DFT results

Q: What does PBE0-D3(BJ) give for gaseous HfCl3Br?
A: The Hf-Cl distance (centre to ligand) is 2.301 Å, the Hf-Br distance (centre to ligand) is 2.453 Å, the intrinsic atomic orbital charge on the central Hf is 1.18 e and the Bader charge on the central Hf is 2.39 e.

Task: estimate the transition-state theory on rev-vdW-DF2//r²SCAN+rVV10 result for the reaction O-H* + HfCp2Me2 → O-Hf(C5H5)2Me* + CH4 (HfCp2Me2 = bis(cyclopentadienyl)dimethylhafnium) at a full inhibitor layer of trimethoxy(propyl)silane (bound by Si(nPr)(OMe)3 + H* → SiC5H13O2* + CH4O; 2.5 per nm²) on a-HfO₂ (6.7 OH/nm²) (surface cell area 1.19 nm², p = 10 Pa) (remark: not checked against measurements; from a constrained structure, not a true saddle; one patch of a glass that a learned potential made; the final products' energy is unknown; with estimated vibrations).
Answer: log10 of the net rate per site in s⁻¹, ignoring competing reactions (150 °C) -42.8, log10 of the net rate per site in s⁻¹, ignoring competing reactions (250 °C) -35.1 and log10 of the net rate per site in s⁻¹, ignoring competing reactions (350 °C) -29.9

Task: estimate the r²SCAN+rVV10//rev-vdW-DF2 result for the splitting of surface-bound SiH₂Br into surface-bound SiH₂ and one bromine adatom on the molybdenum/silicon-terminated (110) face of tetragonal MoSi₂ (remark: not checked against measurements).
Answer: reaction energy (each species adsorbed separately) -0.63 eV

Q: What does transition-state theory on optB88-vdW//r²SCAN+rVV10 give for bis(acetylacetonato)dioxomolybdenum adsorbed on a full inhibitor layer of aniline (bound by aniline → C6H6N* + ½ H2; 2.0 per nm²), less one molecule per cell, on clean W(110) (1.48 nm² periodic slab model) (remark: not checked against measurements; with estimated vibrations)?
A: The Arrhenius activation energy of molecular desorption (250 °C) is 5.44 eV, the log10 of the rate constant of molecular desorption in s⁻¹ (150 °C) is -41.9, the log10 of the rate constant of molecular desorption in s⁻¹ (250 °C) is -29.5 and the log10 of the rate constant of molecular desorption in s⁻¹ (350 °C) is -21.1.